First-principles data

HSE06 run on rhombohedral In₂ZnGeO₆ (space group R3, rhombohedral), -2.4% [0001] uniaxial strain finished: computed bandgap energy = 3.3 eV
ωB97X run on rhombohedral PdNiCa₂O₆ (space group R3, rhombohedral) finished: computed bandgap energy = 7.8 eV